crystal  symmetry  system  functional  remark  result
K₂MgAu₉  P6̄m2  (101̄0) facet  RPBE  on the KAu side of (10−10), next to Au, K and Mg  activation barrier E_a for O₂(ads) dissociation calculated with the RPBE functional 0.10 eV; final-state energy E_FS for O₂ dissociation (adjacent fragments, RPBE) -2.61 eV
Zr₂Ta₃C₄Bi₂  P3̄m1  -  DFT (PBEsol)  -  atomic volume 16 Å^3/atom
Sr₁₇Ti₁₄O₄₅  Pmm2  -  r2SCAN+U  -  ΔH_f -3.4 eV per atom
CrAs  P6₃/mmc  (112̄4) facet  DFT (r2SCAN)  -  workfunction 4.6 eV
Cd₄(BH₄)I₇  P3m1  (112̄1) facet  r2SCAN+rVV10  perhaps lowered by a distortion  surface energy γ 0.2 J m-2
CsLi₁₁Nb₁₂O₂₄  P3̄  -  DFT (r2SCAN)  -  area-weighted mean surface energy from the Wulff construction 0.59 J m-2; percentage of total facet area from the dominant form in the equilibrium morphology 76 %; flatness of the equilibrium crystal shape 5.8; Wulff shape elongation 1; sphericity of the equilibrium crystal shape 0.56; formation energy of a 5-nanometer particle -2.463 eV per atom
KMg₂ScO₄  P2/m  -  hybrid DFT (HSE06)  -  computed energy band gap 5.9 eV
Sr2Th2FeIr5  C2/m  -  DFT (r2SCAN)  -  density ρ 12.55 g/cm^3; ΔE vs. competing phases 93 meV atom⁻¹; cohesive energy per atom 6.12 eV per atom; electronic density of states at the Fermi level N(E_F) 0.61 per eV per atom